{"compound": "ScPdIn2", "space_group": "Cmcm, orthorhombic", "system": "(001) surface, 10.9 Å slab", "method": "r2SCAN+D3(BJ)-ATM", "remark": "doubtful: it includes the strain energy of another functional's geometry", "surface energy [J/m²]": 1.51}
{"compound": "CsCl-type VRu", "method": "optB88-vdW", "density of states within about 0.4 eV of the Fermi level [states/eV per atom]": 1.756}
{"compound": "Ta7Nb5Cr4", "space_group": "P-43m", "method": "r2SCAN", "energy of formation [eV per atom]": 0.15}
{"compound": "HfTaB4", "space_group": "P6/mmm, hexagonal", "system": "(11-20) surface, 4.7 Å slab", "method": "r2SCAN+SOC", "surface energy [J/m²]": 3.16}
{"compound": "CaMn2I6", "space_group": "P-31m, trigonal", "system": "substitutional selenium on the iodine site, substitution level 1/18", "method": "HSE06", "calculated widest gap near the Fermi level [eV]": 2.567, "net spin moment of the cell [μB]": 29, "largest spin moment on one atom [μB]": 4.552}
{"compound": "NaReO4", "space_group": "I41/a", "system": "(001) surface, 8.7 Å film", "method": "HSE06@PBE", "ionization potential [eV]": 9.27}
{"compound": "ordered Zr0.5Ti0.5O2", "space_group": "P2/c, monoclinic", "system": "(010) surface, 5.1 Å slab", "method": "PBEsol", "mean distance to the nearest neighbour [Å]": 1.882, "distance between the film's outermost nuclei [Å]": 4.335, "shortest distance between two atoms [Å]": 1.803}
{"compound": "Sc3GaAl4N8", "space_group": "Cm, monoclinic", "system": "neutral vacancy on the nitrogen sublattice (site 2 of 8), 32 atoms per supercell", "method": "HSE06", "calculated gap between filled and empty levels [eV]": 0.000}